GGA-PBEsol predicts that a silver atom occupying a magnesium lattice site in TlMgKSiTe4 (space group I222, no. 23) (1 in every 4 substituted) (remark: doubtful) has a net spin moment of the cell of 0.483 μB and a largest spin moment on one atom of 0.047 μB. GGA-PBEsol gives the (100) face of InAgKCl6 (space group C2, no. 5) (10.4 Å thick) a work function of 6.41 eV. r²SCAN predicts that neutral antisite silver on the selenium sublattice (next to 1 Ag and 3 Mo) in AgMo6Se8 Chevrel phase (30-site supercell) has a mean outward shift of the defect site's first shell of neighbours of 0.102 Å and a largest shift of a host atom of 1.206 Å. HSEsol predicts that the (100) face of AgKSe (space group P4/nmm, no. 129) (13.3 Å thick) has an ionization potential of 4.13 eV. DFT-LDA predicts that a nickel atom occupying a lithium lattice site in a sheet of LiH2N (8.33% Ni-doped) has a net spin moment of the cell of 1 μB and a largest spin moment on one atom of 0.898 μB. r²SCAN predicts that ZnCa4Sr3 (space group P4/mmm, no. 123) has a density of states within about 0.4 eV of the Fermi level of 1.096 states/eV per atom. GGA-PBEsol predicts that a neutral missing gallium atom (next to 4 Ga, 6 Ti and 2 V) in Ga6VTi5 (space group Immm, no. 71) (36-site supercell) has a density of states within about 0.4 eV of the Fermi level of 0.746 states/eV per atom. r2SCAN+D4 predicts that the (100) surface of La2AlSi (space group P21/m) (17.5 Å film) has a work function of 3.54 eV. r²SCAN predicts that the (101) surface of Ca4PtAu (space group P4/mmm) (8.1 Å film) has a surface energy of 0.50 J/m2. PET-OMat-S (machine-learned potential) gives YGeS (space group I4/mmm, no. 139) a shear modulus (Hill average) of 50.01 GPa, a Young's modulus (Hill average) of 122.2 GPa, an elastic constant C11 of 161.7 GPa, an elastic constant C12 of 54.18 GPa, an elastic constant C13 of 25.51 GPa and an elastic constant C33 of 132.2 GPa. BEEF-vdW gives Ti substituting for Ca (next to 6 As and 6 Cu) in Ca3Cu2Ni2As4 (space group P-3m1) (1 in 9) (remark: doubtful: it includes the strain energy of another functional's geometry) a substitution energy of 2.13 eV. r2SCAN+rVV10 predicts that ReLi2I6 (space group P-31m, no. 162) (remark: not the ground state) has a lattice constant a of 7.095 Å, a lattice constant c of 6.781 Å, a density of 5.402 g/cm³, a mean distance to the nearest neighbour of 2.781 Å and a mean distance from Li to its 6 nearest neighbours of 2.921 Å.